CdCoO2 in R-3m, (10-10) facet, 5.3 Å thick layer | PBEsol | workfunction: 4.30 eV
Ta2NbGe6 in C222, (001) surface, 20.3 Å film | SCAN | workfunction: 4.43 eV
Se5Te7 in P1 | PBE+D3(BJ) | highest Γ-point phonon frequency of the simulation cell: 180.1 cm^-1 | mixing energy relative to Te and Se in the P3121 structure: 2.441 meV per atom
B1 PbS, (001) facet, 15.0 Å thick layer | PBEsol | ionization potential (IP): 4.28 eV [lab value: PbS (Fm-3m): ionisation energy 5 eV (photoemission threshold)]